{"formula": "Pd3PtAl4", "sg": "R3", "xc": "DFT-r2SCAN", "⟨q_Bader⟩(Pd) [e]": -1.72, "⟨q_Bader⟩(Pt) [e]": -2.64, "⟨q_Bader⟩(Al) [e]": 1.95}
{"formula": "monoclinic CaMg2F6", "sg": "C2/m, monoclinic", "xc": "DFT-r2SCAN", "Bader volume averaged over Ca sites [Å3]": 12.2, "Bader volume averaged over Mg sites [Å3]": 4.5, "Bader volume averaged over F sites [Å3]": 16.0}
{"formula": "tetragonal Tb2Au2In", "sg": "P4/mbm, tetragonal", "xc": "DFT-r2SCAN", "real part of the dielectric function at 633 nm": -7.3, "imaginary dielectric function ε_2(633 nm)": 12}
{"formula": "Ti2Sn", "sg": "I4/mmm", "xc": "DFT-r2SCAN", "Bader volume averaged over Ti sites [Å3]": 14.4, "Bader volume averaged over Sn sites [Å3]": 26.3}
{"formula": "tetragonal LiBaGaSb2", "sg": "I-4m2, tetragonal", "xc": "r²SCAN+rVV10 shifted to the HSE06 gap", "n_⊥c (λ = 589 nm)": 3.82, "real part of the refractive index for E ∥ c at 589 nm": 4.27}
{"formula": "Pt5InBi", "sg": "P4/mmm", "xc": "DFT-r2SCAN", "⟨q_Bader⟩(Pt) [e]": -0.40, "⟨q_Bader⟩(In) [e]": 1.18, "⟨q_Bader⟩(Bi) [e]": 0.79}
{"formula": "orthorhombic Y2AlS", "sg": "Cmcm, orthorhombic", "xc": "DFT-r2SCAN", "Y 4d orbital occupancy per atom": 2.1, "normalized first moment of the occupied Y 4d projected density of states about E_F [eV]": -2.54, "Al 3p orbital occupancy per atom": 2.4, "normalized first moment of the occupied Al 3p projected density of states about E_F [eV]": -1.96, "S 3p orbital occupancy per atom": 4.7, "normalized first moment of the occupied S 3p projected density of states about E_F [eV]": -5.13}
{"formula": "tetragonal iron indium selenide", "sg": "I-4, tetragonal", "xc": "r²SCAN+rVV10", "electron effective mass m* [m0]": 2.40}
{"formula": "hexagonal YPdPtIn", "sg": "P-6m2, hexagonal", "xc": "DFT-r2SCAN", "⟨q_Bader⟩(Y) [e]": 1.80, "⟨q_Bader⟩(Pd) [e]": -0.92, "⟨q_Bader⟩(Pt) [e]": -1.34, "⟨q_Bader⟩(In) [e]": 0.47}
{"formula": "C14H8CuN4S2", "sg": "C2/c", "xc": "r²SCAN+rVV10", "Cu 3d orbital occupancy per atom": 9.2, "Cu 3d-band center vs. VBM (occupied states) [eV]": -2.80, "C 2p orbital occupancy per atom": 2.5, "C 2p-band center vs. VBM (occupied states) [eV]": -5.35, "N 2p orbital occupancy per atom": 3.6, "N 2p-band center vs. VBM (occupied states) [eV]": -4.62}
{"formula": "monoclinic Na2PaPuS4", "sg": "P2/m, monoclinic", "xc": "DFT-r2SCAN", "magnetization M [μB per atom]": 0.88}
{"formula": "trigonal Ba2InRuO6", "sg": "P-3m1, trigonal", "xc": "DFT-r2SCAN", "in-plane (ab) electron effective mass [m0]": 3.9, "m_e* along c [m0]": 6.7}
{"formula": "hexagonal NaPuO2(CO3)", "sg": "P63/mmc, hexagonal", "xc": "DFT-r2SCAN", "C–O nearest-neighbor distance [angstrom]": 1.28, "Pu–O nearest-neighbor distance [angstrom]": 1.80, "Na–O nearest-neighbor distance [angstrom]": 2.83}
{"formula": "tetragonal MgNi2RhN", "sg": "P4/mmm, tetragonal", "xc": "DFT-r2SCAN", "spectral width of the indefinite-permittivity range [eV]": 0.00, "interband ε_2 averaged over 800–2500 nm": 27}
{"formula": "CrGeTe6", "sg": "C2/m", "xc": "r²SCAN+rVV10", "absolute value of the nuclear quadrupole coupling constant of germanium [MHz]": 52.5, "Ge NQR frequency ν_NQR (highest line) [MHz]": 8.74}
{"formula": "orthorhombic V2Ni5Ir", "sg": "Pbam, orthorhombic", "xc": "DFT-r2SCAN", "largest spin magnetic moment in an atom-centered sphere [μB]": 0.75, "stabilization energy of the best altermagnetic state over the best competing magnetic state [meV per magnetic atom]": -21}
{"formula": "tetragonal ScZr2Zn5", "sg": "I4/mmm, tetragonal", "xc": "DFT-r2SCAN", "electronic DOS at the Fermi energy [per eV per atom]": 0.46}
{"formula": "monoclinic Rb2NiCl7", "sg": "C2/c, monoclinic", "xc": "r²SCAN+U+rVV10", "energy above the ground-state hull [meV per atom]": 106, "mass per unit volume [g/cm³]": 2.88}
{"formula": "tetragonal Ba2In4GaAl3", "sg": "P-4m2, tetragonal", "xc": "DFT-r2SCAN", "C_abs/V of a small sphere in water (400–700 nm) [μm²/μm³]": 11, "C_abs/V of a small sphere in water (700–1350 nm) [μm²/μm³]": 4.7}
{"formula": "tetragonal ScFe2B2C", "sg": "I4/mmm, tetragonal", "xc": "DFT-r2SCAN", "electronic DOS at the Fermi energy [per eV per atom]": 0.29}
{"formula": "tetragonal ZrIrIn5", "sg": "P4/mmm, tetragonal", "xc": "DFT-r2SCAN", "C_abs/V of a small sphere in water (400–700 nm) [μm²/μm³]": 14, "C_abs/V of a small sphere in water (700–1350 nm) [μm²/μm³]": 6.2}
{"formula": "orthorhombic Ti2RhCu3", "sg": "Fddd, orthorhombic", "xc": "DFT-r2SCAN", "formation energy from the elements [eV/atom]": -0.26}
{"formula": "Zr3RuO", "sg": "Cmcm", "xc": "DFT-r2SCAN", "elastic shear modulus [GPa]": 73.9, "Young's modulus of elasticity [GPa]": 193, "ν": 0.31, "mass per unit volume [g/cm³]": 7.73, "bulk modulus B [GPa]": 167, "A_U": 0.66}
{"formula": "rhombohedral Ca5Mg2", "sg": "R-3m, rhombohedral", "xc": "DFT-r2SCAN", "volume [Å³ per atom]": 36.1}
{"formula": "tetragonal Mg3ZrPd4", "sg": "P4/mmm, tetragonal", "xc": "DFT-r2SCAN", "L* value": 81, "a* value": 2, "CIE b*": 6, "CIE 1976 a,b chroma": 7}
{"formula": "orthorhombic YZnInTe3", "sg": "Cmcm, orthorhombic", "xc": "r²SCAN+rVV10", "second-order elastic constant C11 [GPa]": 67.5, "second-order elastic constant C12 [GPa]": 22.2, "second-order elastic constant C13 [GPa]": 10.3, "second-order elastic constant C22 [GPa]": 37.0, "second-order elastic constant C23 [GPa]": 10.9, "second-order elastic constant C33 [GPa]": 66.6}
{"formula": "triclinic AuGaI2Br2", "sg": "P1, triclinic", "xc": "DFT-r2SCAN", "bandgap (r2SCAN, SOC not included) [eV]": 2.64}
{"formula": "monoclinic AgSb3S5", "sg": "C2/m, monoclinic", "xc": "DFT-r2SCAN", "electron effective mass m_n* (density of states) [m0]": 0.43, "electron effective density of states (Nc) at 300 K [per cm³]": 7.2e+18, "energy difference between the first and second conduction bands [eV]": 0.15, "hole effective mass [m0]": 0.45, "hole DOS effective mass [m0]": 0.61, "effective density of states at the valence band edge at 300 K [per cm³]": 1.2e+19}
{"formula": "monoclinic Fr2Pu3S6", "sg": "C2/m, monoclinic", "xc": "r²SCAN+rVV10", "PDOS(E_F) of plutonium 6d orbitals per eV per atom of Pu": 0.037, "PDOS(E_F) of plutonium 5f orbitals per eV per atom of Pu": 1.66, "PDOS(E_F) of sulfur 3p orbitals per eV per atom of S": 0.038}
{"formula": "tetragonal Ti3Mo2Pd", "sg": "P4/mmm, tetragonal", "xc": "DFT-r2SCAN", "PDOS(E_F) of titanium 3d orbitals per eV per atom of Ti": 0.85, "PDOS(E_F) of molybdenum 4d orbitals per eV per atom of Mo": 1.07, "PDOS(E_F) of palladium 4d orbitals per eV per atom of Pd": 0.19}
{"formula": "cubic Cs4PtH6", "sg": "Im-3m, cubic", "xc": "r²SCAN+rVV10", "Bader volume averaged over Cs sites [Å3]": 56.5, "Bader volume averaged over Pt sites [Å3]": 20.8, "Bader volume averaged over H sites [Å3]": 12.5}
{"formula": "MoGaAl", "sg": "P-1", "xc": "DFT-r2SCAN", "volume [Å³ per atom]": 15.2}